Simulation summary

When a surface Zn atom (bonded to O and 2 F, and to 2 F of the adsorbate; 2.7 Å below the adsorbate-free surface's top heavy atom) beside reacted WF6 (split into F5W (on O and Zn) and F (on Zn)) on fluorinated wurtzite ZnO(10-10) slab, 11.9 F per nm² (adsorbed at a surface density of 0.75 × 10¹⁴ per cm²) is calculated with HSE06 ΔSCF on r²SCAN+rVV10 geometries (remark: its lab check passed, but had no case like this; the surface is metastable, as it has a lower form; other products may be lower), the ΔBE(Zn 2p3/2) vs. the substrate peak is 1.23 eV.